Simulation summary

Compound	Symmetry	Case	Theory	Remark	Isotropic ²⁹Si hyperfine coupling a [MHz]	Axial ²⁹Si hyperfine coupling b (A∥ = a + 2b) [MHz]
α-quartz SiO2	P3221	Zn on Si's site, charge -1, spin 1/2, about C2 symmetry, nucleus: Si with 4 O at 1.58 to 1.63 Å, 1.58 Å from the atom with the most spin, mean of 2 alike	HSE06 hybrid DFT	the isotropic part lacks core polarization	11.0	-0.70